Within HSEsol, a nanosheet of NiO is found to have a net spin moment of 0.0 μ_B/atom.
rhombohedral RuCoNi₂ [R3m] was studied in DFT-PBE, where its net spin moment equals 0.5 μ_B/atom.